Calculated properties

[LDA] As1 Ga6 P5 in Cm (remark: doubtful: it includes the strain energy of another functional's geometry): energy of formation = -0.2 eV per atom